Computed values

cubic manganese metal [No. 225], neutral vacancy, 27 atoms/cell by DFT-PBE (remark: doubtful) => mean outward shift of the defect site's first shell of neighbours 0.008 Å, largest shift of a host atom 0.014 Å
HfMoN2 [P-6m2], neutral N vacancy (next to 3 Hf and 2 Mo), 32-atom cell by DFT-PBEsol => mean outward shift of the defect site's first shell of neighbours -0.055 Å, largest shift of a host atom 0.113 Å
rhombohedral TaCu [No. 166], neutral Cu-on-Ta antisite, 32 atoms/cell by DFT-PBE => mean outward shift of the defect site's first shell of neighbours -0.025 Å, largest shift of a host atom 0.061 Å
half-Heusler MnPtSb, neutral Pt vacancy defect, 24 atoms/cell by DFT-PBE => mean outward shift of the defect site's first shell of neighbours -0.114 Å, largest shift of a host atom 0.117 Å
chalcopyrite copper indium selenide [No. 122], neutral In vacancy defect, 32 atoms/cell by DFT-PBEsol => mean outward shift of the defect site's first shell of neighbours -0.199 Å, largest shift of a host atom 0.214 Å
tetragonal Cu4O3 [No. 141], neutral Cu vacancy defect (2-fold site), 28 atoms/cell by DFT-PBE => mean outward shift of the defect site's first shell of neighbours 0.150 Å, largest shift of a host atom 0.150 Å
rhombohedral ScInO3 [No. 155], neutral Sc-on-In antisite, 40 atoms/cell by DFT-PBEsol => mean outward shift of the defect site's first shell of neighbours -0.053 Å, largest shift of a host atom 0.070 Å
sillimanite (Al2SiO5) [Pnma], neutral O vacancy (next to 3 Al), 32-atom cell by DFT-r2SCAN => mean outward shift of the defect site's first shell of neighbours -0.085 Å, largest shift of a host atom 0.262 Å
hexagonal TaMoSe4 [No. 187], neutral Se-on-Mo antisite, 24 atoms/cell by PBE+D3(BJ) => mean outward shift of the defect site's first shell of neighbours 0.099 Å, largest shift of a host atom 0.163 Å
rhombohedral CoZnO3 [No. 148], neutral Co vacancy defect, 40 atoms/cell by DFT-PBE => mean outward shift of the defect site's first shell of neighbours 0.214 Å, largest shift of a host atom 0.354 Å
zinc-blende AlAs [F-43m], neutral As vacancy, 32-atom cell by DFT-r2SCAN => mean outward shift of the defect site's first shell of neighbours -0.195 Å, largest shift of a host atom 0.195 Å
monoclinic ordered W0.75Mo0.25Si2 [No. 10], neutral W vacancy defect (site 2 of 2), 24 atoms/cell by DFT-PBEsol => mean outward shift of the defect site's first shell of neighbours -0.059 Å, largest shift of a host atom 0.082 Å
C15 ScIr2 [No. 227], neutral Ir-on-Sc antisite, 24 atoms/cell by DFT-PBEsol => mean outward shift of the defect site's first shell of neighbours -0.060 Å, largest shift of a host atom 0.170 Å
trigonal ordered MoSe0.5Te1.5 [No. 156], neutral Te vacancy defect (site 2 of 6), 36 atoms/cell by rVV10 => mean outward shift of the defect site's first shell of neighbours 0.487 Å, largest shift of a host atom 1.806 Å
rhombohedral NbSiC2 [No. 160], neutral Si-on-C antisite (next to 3 Nb and 1 Si), 28 atoms/cell by DFT-r2SCAN => mean outward shift of the defect site's first shell of neighbours 0.330 Å, largest shift of a host atom 0.714 Å
9R Li [R-3m], neutral Li vacancy (site 2 of 2), 48-atom cell by DFT-PBEsol => mean outward shift of the defect site's first shell of neighbours -0.025 Å, largest shift of a host atom 0.056 Å